HSE06 gives interstitial H near the Si<sub>4</sub>O<sub>5</sub>N<sub>2</sub>/Si(001) interface (on the a-Si<sub>4</sub>O<sub>5</sub>N<sub>2</sub> side, 4.3 Å from interface 1, bonds: 1 N at charge +1, 1 Si at charge -1) (remark: one site in one model; one charge is only metastable; its depth differs with its charge; this method missed its lab check) an E(+1/0) − E<sub>V</sub>, with E<sub>V</sub> of Si of 1.74 eV, an E<sub>CBM</sub>(Si) − ε(+1/0) of -0.62 eV, a +1/0 trap level above the valence band edge of amorphous Si<sub>4</sub>O<sub>5</sub>N<sub>2</sub> of 4.10 eV and an energy from the +1/0 transition level up to the amorphous Si<sub>4</sub>O<sub>5</sub>N<sub>2</sub> CBM of 1.90 eV.